DFT results

HSE06 predicts that Cd3CrO6 (No. 2) has a calculated direct gap Eg^dir of 2.87 eV. r²SCAN predicts that CsN2P (No. 64) (temperature: 300) has a r2SCAN BTE lattice thermal conductivity along c at 300 K of 6.96 W/mK. r²SCAN predicts that Zn8TeSe7 (F-43m) has a r2SCAN BTE lattice thermal conductivity along c at 300 K of 13.54 W/mK. r²SCAN gives a CuLa2Ni4Sb3(103) slab (No. 115) (non-spin-polarized) a surface energy of 1.14 J/m². r²SCAN predicts that Pd4Si (No. 65) has a calculated band gap of 0.00 eV. r²SCAN predicts that a CIn2Th3(210) slab (No. 213) has a surface energy of 1.07 J/m². Ziman's formula (on r2SCAN's electron-phonon coupling, with PBEsol's spin-orbit correction) gives La3Te4 (No. 220) a phonon-limited TCR at 300 K (r2SCAN, including any SOC correction) of 0.341 % per K. r2SCAN with the gap of HSE06, with independent particles gives Bi2O12S3 (No. 15) a film extinction coefficient at 193 nm of 0.42 and a n (film, λ = 193 nm) of 2.43. PBEsol, of the electrons alone, at long wavelengths predicts that Sr4As2O (I4/mmm) has an index of refraction of 2.840 and a double refraction of 0.149. r²SCAN gives CaN4Nd2Zr (No. 42) (remark: 4f moments left out) a magnetic moment per atom of 0.00 μ_B/atom. HSE06 predicts that andalusite (Al2O5Si) has a calculated direct gap Eg^dir of 6.85 eV. In the lab, it shows a band gap of 9.2 eV (andalusite, 300 K, normal-incidence specular reflectance). r²SCAN predicts that WC-type TeZr has a magnetic moment per atom of 0.00 μ_B/atom. r2SCAN+rVV10 gives ordered Mg0.8Zn0.2Se (No. 4) a shear modulus of 18 GPa and a Young's modulus of 49 GPa. HSE06 predicts that ullmannite-type BiIrSe has a calculated direct gap Eg^dir of 1.62 eV. r2SCAN+rVV10 predicts that SbSc4Te4 (No. 87) has a magnetic moment per atom of 0.00 μ_B/atom. r²SCAN gives Mg2AlAsN4 (Pmn21) a cell volume per atom of 11.5 Å³/atom.